Simulation summary

ordered CuIn0.5Al0.5S2 [I-42m, No. 121], -4.5% uniaxial strain along [001] by DFT (r2SCAN) (remark: without LO-TO splitting) => highest zone-center phonon 449 cm⁻¹
ordered Hg0.75Zn0.25Se [Amm2, No. 38], at 2 GPa by DFT (LDA) (remark: without LO-TO splitting) => highest zone-center phonon 215 cm⁻¹
Zr2RuGe [P2_1/m, No. 11] by SevenNet-0 (machine-learned potential) (remark: without LO-TO splitting) => highest zone-center phonon 222 cm⁻¹
Rb2ZnBr4 [I4/mmm, No. 139] by DFT-PBEsol (remark: without LO-TO splitting) => highest zone-center phonon 160 cm⁻¹
ordered Sn0.25Si0.75 [P3m1, No. 156], -2% uniaxial strain along [0001] by DFT (r2SCAN) (remark: without LO-TO splitting) => highest zone-center phonon 482 cm⁻¹
AuPd2Sn [I-4m2, No. 119] by DFT-PBEsol (remark: without LO-TO splitting) => highest zone-center phonon 170 cm⁻¹
CaAu2As2 [I4/mmm, No. 139] by DFT-PBEsol (remark: without LO-TO splitting) => highest zone-center phonon 206 cm⁻¹
Ca3Fe2O5 [Immm, No. 71] by DFT-PBEsol (remark: doubtful; without LO-TO splitting) => highest zone-center phonon 680 cm⁻¹
TaNi2In [Fm-3m, No. 225] by hybrid DFT (HSE06) (remark: without LO-TO splitting) => highest zone-center phonon 196 cm⁻¹
ordered RbMg0.5Cd0.5As [P-4m2, No. 115] by DFT-PBEsol (remark: without LO-TO splitting) => highest zone-center phonon 258 cm⁻¹
GaAl3P3N [Amm2, No. 38] by MACE-MPA-0 (machine-learned potential) (remark: without LO-TO splitting) => highest zone-center phonon 545 cm⁻¹
Cd2Hg4STe5 [P3m1, No. 156], +1.5% uniaxial strain along [1-100] by Stillinger-Weber (force field) (remark: without LO-TO splitting) => highest zone-center phonon 307 cm⁻¹
TmBi2S4Br [P4/mmm] by DFT-PBEsol (remark: without LO-TO splitting) => highest zone-center phonon 278 cm⁻¹
Al4NP2Sb [P-4m2, No. 115], -0.8% biaxial strain in the (110) plane by DFT (r2SCAN) (remark: without LO-TO splitting) => highest zone-center phonon 502 cm⁻¹
MgNb2Ni3 [P4/mmm] by hybrid DFT (HSE06) (remark: without LO-TO splitting) => highest zone-center phonon 284 cm⁻¹
K2SnCd2Te4 [C2/m, No. 12] by hybrid DFT (HSE06) (remark: without LO-TO splitting) => highest zone-center phonon 164 cm⁻¹
Ti2Sn3S7Se3 [P3m1, No. 156], -1.5% uniaxial strain along [11-20] by rVV10 (remark: without LO-TO splitting) => highest zone-center phonon 345 cm⁻¹
Ca4SbTe2Cl [I4/mmm, No. 139] by PET-MAD-S 1.6 (machine-learned potential) (remark: without LO-TO splitting) => highest zone-center phonon 190 cm⁻¹
YNiHgGe2 [I-4m2], +2.25% biaxial strain in the (001) plane, other dimensions held by hybrid DFT (HSE06) (remark: without LO-TO splitting) => highest zone-center phonon 264 cm⁻¹
NiCu2 [C2/m, No. 12] by DFT-PBEsol (remark: without LO-TO splitting) => highest zone-center phonon 282 cm⁻¹
Hg2SeTe [Pmm2] by DFT-PBEsol (remark: without LO-TO splitting) => highest zone-center phonon 157 cm⁻¹
SrPtZn [P6_3/mmc, No. 194] by DFT (r2SCAN) (remark: without LO-TO splitting) => highest zone-center phonon 196 cm⁻¹
chalcopyrite CuAlSe2, +0.75% uniaxial strain along [110] by DFT-PBEsol (remark: without LO-TO splitting) => highest zone-center phonon 357 cm⁻¹
MgPb2Zn2S5 [R3m] by PET-OMat-S (machine-learned potential) (remark: without LO-TO splitting) => highest zone-center phonon 307 cm⁻¹